First-principles data

DFT-HSE06 gives Cs2TlAlCl6 (space group Fm-3m) a lattice parameter along the a axis of 10.85 Å, a ρ of 3.696 g/cc, a mean NN distance of 2.714 Å, a shortest Cl nearest-neighbour distance of 2.335 Å and a longest Cl bond length in the first coordination shell of 2.335 Å.

DFT-r2SCAN gives A15 Ti₃Ir (under uniaxial strain of +2% in the [001] direction, other dimensions fixed) a D(E) averaged from about 0.2 eV below to about 0.2 eV above E_F of 1.256 states/eV per atom, an energy relative to the unstrained structure of 3.514 meV atom⁻¹ and a uniaxial stress (tension positive) of 3.655 GPa.

GAM gives SrLaCu₂Ge₁₂ (space group No. 139) (ε_biax = +0.5% in the (100) plane) a D(E) averaged from about 0.4 eV below to about 0.4 eV above E_F of 0.441 states/eV per atom.

vdW-DF-C09 predicts that ordered Hf₀.₅Zr₀.₅C (space group No. 123) has a D(E) averaged from about 0.2 eV below to about 0.2 eV above E_F of 0.141 states/eV per atom.

r²SCAN+rVV10 gives ordered CrAl₀.₅In₀.₅Se₃ (space group No. 8) (ferromagnetic) a formation energy of -0.8 eV per atom.

DFT-PBEsol gives Nb₈AlCr₃Mo₄ (space group No. 221) a mean atomic volume of 16 Å^3/atom.

TPSS predicts that AgSn₂Se₃ (space group No. 71) (ε_biax = -1% in the (001) plane) has a D(E) averaged from about 0.2 eV below to about 0.2 eV above E_F of 0.344 states/eV per atom.

DFT-PBEsol gives Ni₂CuIn₂ (space group No. 164) (+3% (0001) biaxial strain, out-of-plane dimension fixed) a D(E) averaged from about 0.2 eV below to about 0.2 eV above E_F of 0.601 states/eV per atom, an energy relative to the unstrained structure of 21.44 meV atom⁻¹ and an avg. in-plane stress (+ = tension) of 7.090 GPa.

r²SCAN+D3(BJ) gives C10H18Br2N4S2Sn (space group P-1) (at 1.5 GPa) a longest C bond length in the first coordination shell of 1.348 Å and a volumetric change of -9.155 %.

MACE-MPA-0 (machine-learned potential) gives TaNb2Ru8Co (space group Cm) (-0.5% biaxial strain in the (001) plane) an energy relative to the unstrained structure of 1.071 meV atom⁻¹ and an avg. in-plane stress (+ = tension) of -2.366 GPa.

HSE06+D3(BJ) gives CH₇Ga₃O (space group No. 2) a computed band gap of 3.7 eV.

SevenNet-0 (machine-learned potential) gives ordered Ba₀.₅Ca₀.₅Mg₂As₂ (space group No. 65) a mean atomic volume of 25 Å^3/atom.